Simulation summary

With HSE06, we obtain for an O vacancy in amorphous In-Ga-Zn oxide (In:Ga:Zn = 3:1:1) (mean over 3 sites with 2 In + 1 Ga around the O site) (remark: a learned potential made the glass; not checked against measurements) a lowest one-hop vacancy diffusion barrier, q = +2 of 0.41 eV.